Within CCSD(T)//PBE0-D3(BJ), the gas-phase reaction CoCl2(AsH3) → CoCl2 + AsH3 is found to have a bond dissociation enthalpy, ΔH_298 of 44.6 kJ mol⁻¹.
the gas-phase reaction ScI2 → ScI + I was studied in ωB97M-V//PBE0-D3(BJ) (remark: not checked against measurements; spin-contaminated; a ground state's spin is unsure), where its bond dissociation enthalpy, ΔH_298 equals 344.6 kJ mol⁻¹, its Gibbs free energy of reaction at 298 K and 1 bar equals 315 kJ mol⁻¹, its Gibbs free energy of reaction at 500 K and 1 bar equals 294 kJ mol⁻¹ and its Gibbs free energy of reaction at 700 K and 1 bar equals 272 kJ mol⁻¹.
the gas-phase reaction CoCp(CO)(thf) → CoCp(CO) + THF (thf: tetrahydrofuran) was studied in r2SCAN-D4//PBE0-D3(BJ) (remark: this method missed its lab check; a ground state's spin is unsure), where its bond dissociation enthalpy, ΔH_298 equals 42.1 kJ mol⁻¹.
Within PBE0-D3(BJ), the gas-phase reaction W(NtBu)2Et2 → W(NtBu)2Et + Et is found to have a bond dissociation enthalpy, ΔH_298 of 307.8 kJ mol⁻¹ and a ΔS of reaction at T = 298 K and p = 1 bar of 201 J/(mol K).
the gas-phase reaction IrCp(CO)(SMe2) → IrCp(CO) + Me2S was studied in CCSD(T)//PBE0-D3(BJ) (remark: not checked against measurements; a ground state's spin is unsure), where its bond dissociation enthalpy, ΔH_298 equals 217.9 kJ mol⁻¹.
the gas-phase reaction TiCl2(NH2)2 → TiCl(NH2)2 + Cl was studied in CCSD(T)//PBE0-D3(BJ), where its bond dissociation enthalpy, ΔH_298 equals 414.5 kJ mol⁻¹.
Within r2SCAN-D4//PBE0-D3(BJ), the gas-phase reaction Pt(CO)3(PF3) → Pt(CO)2(PF3) + CO (remark: not checked against measurements) is found to have a bond dissociation enthalpy, ΔH_298 of 85.8 kJ mol⁻¹.
Within ωB97M-V//PBE0-D3(BJ), the gas-phase reaction GaPh3 → GaPh2 + Ph (remark: not checked against measurements) is found to have a bond dissociation enthalpy, ΔH_298 of 373.1 kJ mol⁻¹, a Gibbs free energy of reaction at 298 K and 1 bar of 311 kJ mol⁻¹, a Gibbs free energy of reaction at 500 K and 1 bar of 267 kJ mol⁻¹ and a Gibbs free energy of reaction at 700 K and 1 bar of 223 kJ mol⁻¹.
Within r2SCAN-D4//PBE0-D3(BJ), the gas-phase reaction Mo(NtBu)2(NH2)2 → Mo(NtBu)2(NH2) + NH2 (remark: not checked against measurements) is found to have a bond dissociation enthalpy, ΔH_298 of 347.3 kJ mol⁻¹.
Within CCSD(T)//PBE0-D3(BJ), the gas-phase reaction WF5(NCO) → WF5 + NCO (remark: not checked against measurements) is found to have a bond dissociation enthalpy, ΔH_298 of 358.5 kJ mol⁻¹.
the gas-phase reaction SiI(NMe2)3 → SiI(NMe2)2 + NMe2 was studied in PBE0-D3(BJ) (remark: not checked against measurements), where its bond dissociation enthalpy, ΔH_298 equals 375.4 kJ mol⁻¹ and its ΔS of reaction at T = 298 K and p = 1 bar equals 205 J/(mol K).
the gas-phase reaction SnMeF3 → SnMeF2 + F was studied in ωB97M(2)//PBE0-D3(BJ), where its bond dissociation enthalpy, ΔH_298 equals 478.9 kJ mol⁻¹.
the gas-phase reaction Ba(OiPr)2 → Ba(OiPr) + OiPr was studied in r2SCAN-D4//PBE0-D3(BJ) (remark: not checked against measurements), where its bond dissociation enthalpy, ΔH_298 equals 376.6 kJ mol⁻¹.
Within PBE0-D3(BJ), the gas-phase reaction TiMeCl3 → TiCl3 + Me is found to have a bond dissociation enthalpy, ΔH_298 of 213.1 kJ mol⁻¹ and a ΔS of reaction at T = 298 K and p = 1 bar of 154 J/(mol K).
Within PBE0-D3(BJ), the gas-phase reaction AlMe2(NHtBu) → AlMe2 + NHtBu (remark: not checked against measurements) is found to have a bond dissociation enthalpy, ΔH_298 of 405.2 kJ mol⁻¹ and a ΔS of reaction at T = 298 K and p = 1 bar of 189 J/(mol K).
the gas-phase reaction WHCl5 → WCl5 + H was studied in r2SCAN-D4//PBE0-D3(BJ) (remark: not checked against measurements; spin-orbit coupling is treated only roughly), where its bond dissociation enthalpy, ΔH_298 equals 148.3 kJ mol⁻¹.
the gas-phase reaction GeH3(OEt) → GeH3 + OEt was studied in ωB97M(2)//PBE0-D3(BJ) (remark: not checked against measurements), where its bond dissociation enthalpy, ΔH_298 equals 368.6 kJ mol⁻¹.
Within CCSD(T)//PBE0-D3(BJ), the gas-phase reaction TaCl5(CO) → TaCl5 + CO (remark: not checked against measurements) is found to have a bond dissociation enthalpy, ΔH_298 of 33.6 kJ mol⁻¹.
the gas-phase reaction GeCl2(OiPr)2 → GeCl(OiPr)2 + Cl was studied in ωB97M(2)//PBE0-D3(BJ), where its bond dissociation enthalpy, ΔH_298 equals 395.9 kJ mol⁻¹.
the gas-phase reaction SbCl2(NEtMe) → SbCl2 + NEtMe was studied in ωB97M(2)//PBE0-D3(BJ) (remark: not checked against measurements), where its bond dissociation enthalpy, ΔH_298 equals 244.2 kJ mol⁻¹.
the gas-phase reaction P(CF3)3 → P(CF3)2 + CF3 was studied in ωB97M-V//PBE0-D3(BJ), where its bond dissociation enthalpy, ΔH_298 equals 297.4 kJ mol⁻¹, its Gibbs free energy of reaction at 298 K and 1 bar equals 238 kJ mol⁻¹, its Gibbs free energy of reaction at 500 K and 1 bar equals 196 kJ mol⁻¹ and its Gibbs free energy of reaction at 700 K and 1 bar equals 155 kJ mol⁻¹.
Within CCSD(T)//PBE0-D3(BJ), the gas-phase reaction W(iBu)F5 → WF5 + iBu is found to have a bond dissociation enthalpy, ΔH_298 of 194.8 kJ mol⁻¹.
the gas-phase reaction Ru(CO)4(py) → Ru(CO)3(py) + CO (py: pyridine) was studied in ωB97M-V//PBE0-D3(BJ) (remark: this method missed its lab check), where its bond dissociation enthalpy, ΔH_298 equals 108.8 kJ mol⁻¹, its Gibbs free energy of reaction at 298 K and 1 bar equals 64 kJ mol⁻¹, its Gibbs free energy of reaction at 500 K and 1 bar equals 33 kJ mol⁻¹ and its Gibbs free energy of reaction at 700 K and 1 bar equals 2 kJ mol⁻¹.
the gas-phase reaction BHEt2 → BHEt + Et was studied in ωB97M(2)//PBE0-D3(BJ) (remark: not checked against measurements), where its bond dissociation enthalpy, ΔH_298 equals 425.6 kJ mol⁻¹.